DFT results

α-cristobalite SiO2(101) with 4.9 NH2 per nm², band of the symmetric N-H stretch of weakly hydrogen-bonded NH2 bonded to Si (2 modes per cell) at the reacting site after the step N-H* + HfCl4 → N-HfCl3* + HCl, 1.6 nm² cell by r2SCAN+rVV10 (remark: such values missed their lab check in r2SCAN+rVV10; one of several forms of this termination; the product may have lower forms; rough for a hydrogen-bonded group) -> anharmonic vibrational frequency in the Morse approximation 3303 1/cm
a-InGaZnO4 (6.9 OH/nm²), band of the O-H stretch of hydrogen-bonded OH bonded to two Zn (one mode per cell) at the reacting site before the step O-H* + O-SiH2(NHtBu)* → (O)2SiH2* + tBuNH2 (earlier: SiH2(NHtBu)2 binds at O-H and loses NHtBu as tBuNH2), 1.2 nm² cell by r2SCAN+rVV10 (remark: such values missed their lab check in r2SCAN+rVV10; one small patch, and a learned potential made the glass; rough for a hydrogen-bonded group) -> anharmonic vibrational frequency in the Morse approximation 3474 1/cm
β-Si3N4(0001) with 6.0 NH2 and 6.0 NH per nm², band of the antisymmetric N-H stretch of weakly hydrogen-bonded NH2 bonded to Si (4 modes per cell) at the reacting site before the step N-H* + HfCl4 → N-HfCl3* + HCl, 1.5 nm² cell by r2SCAN+rVV10 (remark: such values missed their lab check in r2SCAN+rVV10; rough for a hydrogen-bonded group) -> anharmonic vibrational frequency in the Morse approximation 3442 1/cm
GaN(10-10), with one NH2 on each top Ga and one H on each top N, band of the N-H stretch of hydrogen-bonded NH2 bonded to Ga (one mode per cell) at the reacting site after the step N-H* + HfCl4 → N-HfCl3* + HCl, 1.0 nm² cell by r2SCAN+rVV10 (remark: the product may have lower forms; rough for a hydrogen-bonded group) -> anharmonic vibrational frequency in the Morse approximation 3093 1/cm
a-HfO2 (6.7 OH/nm²), band of the O-H stretch of hydrogen-bonded OH bonded to two Hf (the lower in wavenumber of 2 such; one mode per cell) at the reacting site after the step O-H* + MoO2Cl2 → O-MoO2Cl* + HCl, 1.2 nm² cell by r2SCAN+rVV10 (remark: such values missed their lab check in r2SCAN+rVV10; one small patch, and a learned potential made the glass; the product may have lower forms; rough for a hydrogen-bonded group) -> anharmonic vibrational frequency in the Morse approximation 3364 1/cm